Within LDA, Pb substituting for Sb in SbAsS3 in Pnma (1 in 8) (remark: doubtful: it includes the strain energy of another functional's geometry) is found to have an energy of substitution of 0.26 eV.
Within rev-vdW-DF2, a 2D sheet of NpO₂F₂ in R3̄m (1 layer thick) is found to have a highest spin moment of any atom of 1.089 μB.